Crystal	Symmetry	Case	Method	Remark	Result
CdHgSTe	No. 160	biaxially strained by -2.4% in the (10-10) plane	MACE-MPA-0 (machine-learned potential)	-	strain energy 7.057 meV atom⁻¹; half-trace of the in-plane stress tensor (compression negative) -1.466 GPa
B20 AlPt	No. 198	+1.6% equibiaxial strain in (111), other strain components zero	EAM (force field)	-	strain energy 6.978 meV atom⁻¹; half-trace of the in-plane stress tensor (compression negative) 4.362 GPa
boron nitride	No. 187	+0.5% [0001] uniaxial strain	rVV10	-	strain energy 0.032 meV atom⁻¹; stress along the uniaxial loading direction (positive for tension) 0.179 GPa
Rb2Ga2SiGe	P-6m2	+1% biaxial strain in the (0001) plane	MACE-MPA-0 (machine-learned potential)	-	strain energy 1.856 meV atom⁻¹; half-trace of the in-plane stress tensor (compression negative) 0.963 GPa
Au3Pt2	No. 166	biaxially strained by +2% in the (0001) plane	HSE06	doubtful	strain energy 12.14 meV atom⁻¹
BaZnGe	P63/mmc	+2.4% biaxial strain in the (0001) plane, other dimensions held	MACE-MPA-0 (machine-learned potential)	-	strain energy 11.19 meV atom⁻¹; half-trace of the in-plane stress tensor (compression negative) 2.462 GPa
AsGaInP	No. 156	biaxially strained by +0.8% in the (10-10) plane	PET-OMAD-S (machine-learned potential)	-	strain energy 1.169 meV atom⁻¹; half-trace of the in-plane stress tensor (compression negative) 0.963 GPa
K5P2Rb	No. 156	biaxially strained by -1.5% in the (0001) plane	PBEsol	-	strain energy 1.929 meV atom⁻¹; half-trace of the in-plane stress tensor (compression negative) -0.608 GPa